DFT results

- surface reaction C₂H₅_ads → CH₃_ads + CH₂_ads over Co(0001): harmonic transition-state theory on rev-vdW-DF2 (remark: this method missed its lab check on barriers) log10 k_fwd (s⁻¹) at 200 °C 3.1, log10 k_fwd (s⁻¹) at 300 °C 4.9, log10 k_fwd (s⁻¹) at 400 °C 6.2, log10(k_rev/s⁻¹) at 300 °C, per site at unit coverages 4.1
- amorphous SiO2 with 4.1 OH per nm², surface Si atom (bonded to 3 O, and to Si of the adsorbate; 3.4 Å below the adsorbate-free surface's top heavy atom) beside reacted SiH2 (inserted into a surface Si-O bond), coverage 0.69 per nm²: HSE06 ΔSCF on r2SCAN+rVV10 geometries (remark: its lab check passed, but had no case like this; one small patch, and a learned potential made the glass; the surface is metastable, as it has a lower form; other products may be lower) Si 2p3/2 XPS binding energy referred to the vacuum level of the surface before adsorption and calibrated to a single measured peak 108.11 eV, binding energy offset of the silicon 2p3/2 photoemission peak from the substrate's own peak -0.81 eV
- the gas-phase dissociation Si(CH2tBu)F3⁻ → SiF3 + CH2tBu⁻: ωB97M-V//ωB97X-D3(BJ) (remark: not checked against measurements; the ion is at best metastable; a dipole-bound anion wouldn't show in this basis) D(0 K) 3.33 eV
- CH₂OH(ads) → CHOH(ads) + H(ads) on Si-terminated TaSi₂(101̄2): RPBE//rev-vdW-DF2 (remark: not checked against measurements; the surface itself rearranges) reaction energy E_rxn, non-interacting separate adsorbates 0.57 eV